Computed values

Task: estimate the PBE+D3(BJ) result for a (11-20)-oriented In2GaN3 surface in P3m1 (3.4 Å thick) (remark: doubtful: it includes the strain energy of another functional's geometry).
Answer: surface energy σ 1.36 J/m²

Q: What does PBE give for a (1 0 0) slab of VO2(R) (9.2 Å thick)?
A: The density of states N(E) averaged over approximately EF ± 0.2 eV is 0.402 states/eV per atom, the spin polarization near the Fermi level is 97.89 % and the highest spin moment of any atom is 1.372 μB.

Task: estimate the PBE+D3(BJ) result for ReMoS2Se2 in C2/m.
Answer: unit-cell edge length a 25.41 Å, lattice parameter b 3.167 Å, lattice constant c 5.519 Å, crystal density 7.723 g/cm3, mean distance to the closest neighbouring atom 2.426 Å and lattice angle β of the conventional cell 102.4 deg

Task: estimate the PBE result for a (1 0 0)-oriented gamma′-Cu3Al surface (4.2 Å thick).
Answer: density of states N(E) averaged over approximately EF ± 0.2 eV 0.411 states/eV per atom

Q: What does LDA give for a substitutional gold impurity at the copper site (Au_Cu) (next to 8 Cu and 4 Ni) in CoNiCu2 in P4mm (-3.6% biaxial strain in the (001) plane, 1/18 doping)?
A: The substitution energy E_sub is 0.54 eV.

Task: estimate the PBEsol result for ScBiAl2O6 in P42/mcm.
Answer: crystal density 6.668 g/cm3, mean distance to the closest neighbouring atom 1.963 Å, unit-cell edge length a 5.213 Å, lattice constant c 7.401 Å and average distance from Sc to its 12 nearest neighbors 2.594 Å

Q: What does PBE give for NaBiS2 in I41/amd?
A: The average volume per atom is 24.0 Å³/atom.

Q: What does r2SCAN give for a (1 1 0)-oriented TiNbSi4 surface in F222 (6.2 Å thick)?
A: The work function φ is 4.19 eV.